PW6B95-D3(BJ)//ωB97X-D3(BJ) run on the gas-phase protolysis HfCl4 + HCOOH → Hf(HCOO)Cl3 + HCl (remark: the same calculation in ωB97M-V missed its lab check on activation energies) finished: enthalpic barrier at 298 K from infinitely separated reactants along the singlet reaction path = 7.7 kJ mol⁻¹
HSE06 ΔSCF on r2SCAN geometries run on amorphous oxide of Ga and Zn in the atomic ratio 1:2, O atom (of a hydroxyl; neighbours Zn at 1.89 Å (which has 4 O), Zn at 2.13 Å (6 O); H at 0.967 Å; 0.97 Å from the defect) at interstitial H (charge -1; as a hydroxyl; nearest metals Ga at 2.3 Å, Zn at 2.3 Å, Zn at 2.4 Å, Zn at 2.6 Å and Zn at 2.7 Å) (remark: a learned potential made the glass; metals trap two of the electrons, and in HSE06 such forms are almost never as stable as charge +1; includes a lasting rearrangement of the glass; without the cell's charged background, about 0.2 eV higher per unit of positive charge) finished: oxygen 1s core-level binding energy minus its mean value in the film without defects = 0.41 eV
HSE06 on r2SCAN geometries run on underdense amorphous InGaZnO4 of density 4.75 g/cm³, O atom (bonded to 2 In and 1 Ga; 3.30 Å from the defect) at an O vacancy (charge +2; the missing O was bonded to 3 In; nearest metals In at 2.4 Å, In at 2.6 Å, In at 2.9 Å, Zn at 3.1 Å and In at 4.0 Å) (remark: such values missed their lab check; a learned potential made the glass) finished: ¹⁷O quadrupolar coupling constant C_Q = 5.72 MHz
hybrid DFT (HSE06) run on rutile stannic oxide (P4_2/mnm, tetragonal), K substitutional on Sn finished: distance between K and its nearest neighbor O in the +1 charge state = 2.28 Å, potassium displacement from the lattice site in the +1 charge state = 0.59 Å, distance between K and its nearest neighbor O in the 0 charge state = 2.25 Å, potassium displacement from the lattice site in the 0 charge state = 0.46 Å, distance between K and its nearest neighbor O in the -1 charge state = 2.30 Å, potassium displacement from the lattice site in the -1 charge state = 0.41 Å
ωB97M-V//PBE0-D3(BJ) run on gas-phase reaction BiH2(OiPr) → BiH2(OH) + propene (remark: not checked against measurements) finished: reaction enthalpy at 298 K = 63.8 kJ mol⁻¹, Gibbs free energy change of the reaction at 298 K and 1 bar = 13 kJ mol⁻¹, Gibbs free energy change of the reaction at 500 K and 1 bar = -22 kJ mol⁻¹, Gibbs free energy change of the reaction at 700 K and 1 bar = -58 kJ mol⁻¹
r2SCAN+rVV10 run on Ir(111) slab with a p(2×2) array of O adatoms in threefold fcc positions (¼ monolayer), surface Ir atom (bonded to O and 9 Ir, and to Cl of the adsorbate; 1.2 Å below the adsorbate-free surface's top heavy atom; one of 3 alike) beside reacted ClF3 (split into Cl (on Ir) and 3 × F (on Ir)), adsorbate coverage of 0.98 per nm² (remark: other products may be lower) finished: interatomic distance between bonded Ir and O atoms = 2.04 Å, minimum Ir–Ir bond length = 2.63 Å, maximum Ir–Ir bond length = 2.83 Å, Ir(surface)-Cl(adsorbate) bond distance = 2.50 Å
ωB97X-D3(BJ) run on an intermediate of the gas-phase silylation Ir(Me-amd)(CO)2 + SiH4 → Ir(SiH3)(CO)2 + HMe-amd, singlet, whose only reacting bonds are the old Ir-N and the new Ir-Si; HMe-amd: N,N'-dimethylacetamidine, Me-amd: N,N'-dimethylacetamidinate finished: H–N distance (bond formed in the reaction) = 2.86 Å, Mayer bond order of the new H–N bond made by the reaction = 0.00
transition-state theory on rev-vdW-DF2//r2SCAN+rVV10 run on amorphous Ta2O5 surface bearing 4.7 OH groups per nm², reaction O-H* + Ru(EtCp)2 → O-Ru(EtCp)* + EtCpH (Ru(EtCp)2 = bis(ethylcyclopentadienyl)ruthenium) at a full inhibitor layer of butylphosphonic acid (bound by BuPO3H2 + OH* → PC4H10O3* + H2O; 4.7 per nm²), less one molecule per cell,, surface cell area 1.27 nm², p = 10 Pa (remark: not checked against measurements; from a constrained structure, not a true saddle; one patch of a glass that a learned potential made; the reference layer relaxed to a lower form; the slab has a lower form; with estimated vibrations) finished: log10(k/s⁻¹) from the adsorbed state at 250 °C = -19.4
ωB97M-V//ωB97X-D3(BJ) run on gaseous AsOCl, name: chlorooxoarsenic finished: contribution of arsenic 4p atomic orbitals to the molecular orbital holding the excess electron in the relaxed anion = 68 %, contribution of oxygen 2p atomic orbitals to the molecular orbital holding the excess electron in the relaxed anion = 24 %, contribution of chlorine 3p atomic orbitals to the molecular orbital holding the excess electron in the relaxed anion = 5 %, rms radius of the added electron's orbital at the anion equilibrium geometry = 1.8 Å
scalar-relativistic LDA run on an isolated pair of neutral Al and Pt atoms, lowest electronic state found, relative to the separate atoms (remark: not checked against measurements; lacks spin-orbit coupling, which matters here) finished: pair interaction energy at an interatomic distance of 1.5 Å = 6.293 eV, pair interaction energy at an interatomic distance of 1.6 Å = 1.591 eV, pair interaction energy at an interatomic distance of 1.8 Å = -3.307 eV, pair interaction energy at an interatomic distance of 2 Å = -5.011 eV
scalar-relativistic r2SCAN run on La + La system (two neutral atoms in free space), lowest state found, V(r)/(Z_1Z_2e²/4πε_0r) (remark: not checked against measurements; r2SCAN's free La atom has a configuration that isn't the lowest in CCSD(T)) finished: interatomic screening function at 2 Å separation = 0.000190, interatomic screening function at 2.2 Å separation = 2.92e-06, interatomic screening function at 2.4 Å separation = -9.16e-05, interatomic screening function at 2.6 Å separation = -0.000129
LC-ωPBE-D3(BJ)/SMD//B3LYP-D4 run on Si–F bond-breaking reaction in the aqueous acid hydrolysis of Si(OH)F2-F by H3O⁺, 3 extra explicit H2O, [etchant] = 1 M, associative pathway (remark: this method missed its lab check; probably too high, as the hydronium must stay beside the bond) finished: Gibbs free energy of the reactant complex relative to the separated reactants at 25 °C = 32.0 kJ mol⁻¹, free energy of the Si–O bond-forming transition state TS1 relative to the isolated reactants at 25 °C = 53.0 kJ mol⁻¹, Gibbs energy change from the separated reactants to the first intermediate (adduct) at 25 °C = 47.9 kJ mol⁻¹, relative free energy of the second transition structure (H transfer) at 25 °C, with the sum of the isolated reactants set to zero = 59.9 kJ mol⁻¹, relative Gibbs energy of the adduct INT2 (25 °C, separated reactants as zero) = 42.9 kJ mol⁻¹, G_rel of the 3rd TS (Si–F bond scission with H transfer, T = 25 °C, zero at isolated reactants) = 77.0 kJ mol⁻¹
PBE0-D3(BJ)//ωB97X-D3(BJ) run on gas-phase dissociative ionization e⁻ + Pt(CO)2(CNMe) → Pt(CO)2 + CNMe⁺ + 2 e⁻, CNMe: methyl isocyanide (remark: not checked against measurements) finished: thermodynamic energy threshold E_thr at 0 K = 12.50 eV
transition-state theory on rev-vdW-DF2//r2SCAN+rVV10 run on clean TiN (100) facet, reaction Mo(cht)(CO)3 → Mo(cht)(CO)2* + CO* (Mo(cht)(CO)3 = tricarbonyl(cycloheptatriene)molybdenum) at a full inhibitor layer of butanethiol (bound by BuSH → C4H9S* + ½ H2; 5.6 per nm²), less one molecule per cell,, surface cell area 1.78 nm², p = 10 Pa (remark: not checked against measurements; from a constrained structure, not a true saddle; the final products' energy is unknown; the reference layer relaxed to a lower form; with estimated vibrations) finished: log10 of the site-normalised net rate (s⁻¹) at 150 °C, parallel reactions not considered = -51.0, log10 of the site-normalised net rate (s⁻¹) at 250 °C, parallel reactions not considered = -41.9, log10 of the site-normalised net rate (s⁻¹) at 350 °C, parallel reactions not considered = -35.6
DFT (r2SCAN) run on C14 MoBe2 (P63/mmc), r2SCAN structure finished: a-axis ρ₀λ figure of merit in the constant-mean-free-path approximation = 18.4 ×10⁻¹⁶ Ω m², ρ₀λ product along c (constant mean free path approximation) = 11.4 ×10⁻¹⁶ Ω m², ρλ product (constant mean free path, from the direction-averaged conductivity) = 15.3 ×10⁻¹⁶ Ω m²
r2SCAN+rVV10 run on orthorhombic (Pca2_1) Hf0.5Zr0.5O2(001) ferroelectric capacitor with Mo(110) electrodes at zero bias, 8 cation planes thick, ordered alloy, bcc Mo strained to fit the film, abrupt single-domain model, polarization counted from cubic fluorite, with 1/2 H added for each outermost cation at its top interface, polarized away from the top interface, at the interface that the polarization points away from (remark: not checked against measurements) finished: interfacial separation (outermost film cations to first electrode plane) = 2.83 Å, buckling of the interfacial electrode plane = 0.28 Å, electrode Bader charge (half nearest the interface) = 4.57 e/nm², average Bader charge per H atom in the film's outermost H layer = -0.51 e, average Bader charge per O atom in the film's outermost O layer = -1.24 e, maximum height of the film's H atoms above its outermost cation plane = 1.79 Å
transition-state theory on rev-vdW-DF2//r2SCAN+rVV10 run on Ru(0001) with O adatoms occupying 25% of the hcp hollow sites in a (2×2) array, reaction MoO2Cl2 → MoOCl2* + O*, surface cell area 1.01 nm², p = 10 Pa (remark: this method missed its lab check on sticking probabilities; a higher saddle may lie on the way; the product can fall back, so it assumes a further step that takes 1 s; with estimated vibrations) finished: log10 of the site-normalised net rate (s⁻¹) at 150 °C, parallel reactions not considered = -4.5, log10 of the site-normalised net rate (s⁻¹) at 250 °C, parallel reactions not considered = -3.5, log10 of the site-normalised net rate (s⁻¹) at 350 °C, parallel reactions not considered = -2.9, log10 of the site-normalised net rate (s⁻¹) at 450 °C, parallel reactions not considered = -3.1
CCSD(T)//ωB97X-D3(BJ) run on gas-phase electron-impact dissociative ionization CH3Br + e⁻ → H⁺ + CH2Br + 2e⁻ finished: thermodynamic energy threshold E_thr at 0 K = 17.86 eV
HSE06 ΔSCF on r2SCAN+rVV10 geometries run on gaseous tungsten hexafluoride (WF6), W atom (bonded to 6 F), isolated molecule (remark: its lab check passed, but lacked some of these elements; its calibration, in a metal, may not carry over; functionals disagree widely; less sure for a transition metal in a compound) finished: tungsten 4f7/2 ionisation energy referred to the vacuum level and calibrated against one measured line = 46.72 eV
scalar-relativistic MP2 run on neutral Cl atom interacting with a neutral Br atom in vacuum, lowest electronic state found, classical scattering, repulsive part of the potential, vs. center-of-mass energy (remark: not checked against measurements) finished: momentum transfer cross-section σmt at a collision energy of 100 eV = 3.88 Å², momentum transfer cross-section σmt at a collision energy of 300 eV = 2.30 Å², momentum transfer cross-section σmt at a collision energy of 1000 eV = 1.11 Å²
a mean-field microkinetic model on r2SCAN+rVV10//rev-vdW-DF2 (worse than guessing on published processes) run on Rh(Me-amd)(CO)2/purge/O2/purge/H2/purge sequence for thermal ALD of Rh on Rh(111), doses: 10 Pa for 2 s then 100 Pa for 10 s then 100 Pa for 10 s, with 5 s purges, Me-amd: N,N'-dimethylacetamidinate (remark: this model missed its lab check; depends on steps whose barriers are unknown; the model has no sink for the precursor's carbon, so any that stays limits growth; no sign that the precursor is stable; the slab's lower magnetic state isn't used; the window has gaps) finished: upper bound of the ALD temperature window, 50–400 °C scan = 300 °C
LC-ωPBE-D3(BJ)/SMD//B3LYP-D4 run on the aqueous cleavage of the Y-O bond of YCl2(H2O)-OY(OH)2(H2O) (a cluster model of Y2O3) by water, 3 further explicit waters, in pure water, hydrolysis (remark: this method missed its lab check; the change with temperature is unreliable; the metal has fewer neighbors than in many solids, so may react far more easily than its film; the metal may hold too few waters; ωB97M-V's barriers on metals are below measured ones; forms with a further bridge, which can be much lower, were left out) finished: log10 k (Eyring, per bond, k in s⁻¹, 80 °C, pure water) = 7.7, log10 k (Eyring, per bond, k in s⁻¹, 160 °C, pure water) = 8.9
transition-state theory on r2SCAN+rVV10 run on amorphous SiO2 with 4.1 OH groups per square nanometer, reaction O-H* + (O)2TaCl3* → (O)3TaCl2* + HCl (later ligand exchange; following O-H* + TaCl5 → O-TaCl4* + HCl and then O-H* + O-TaCl4* → (O)2TaCl3* + HCl; the grafted Ta is bonded to two O of the surface), lateral cell area of 1.45 nm² (remark: this method missed its lab check on barriers; may be largely strain; one patch of a glass that a learned potential made) finished: log10(k/s⁻¹) at 100 °C = -1.5, log10(k/s⁻¹) at 200 °C = 1.4, log10(k/s⁻¹) at 300 °C = 3.3, log10(k/s⁻¹) at 400 °C = 4.6
rev-vdW-DF2//r2SCAN+rVV10 run on fluorinated m-ZrO2(-111), F areal density 18.0 × 10¹⁴ cm⁻², reaction ZrBr3* + F* → Zr vacancy + ZrFBr3(g) at a top Zr atom (originally bonded to already come out onto the surface, 6.4 Å from its site, and has 6 F), 1.33 nm² supercell with the surface rebuilt (remark: not checked against measurements; a state may be metastable; the surface has many rebuilt forms, and lower ones may exist; the surface is metastable, as it has a lower form) finished: desorption energy of the etching product = 1.88 eV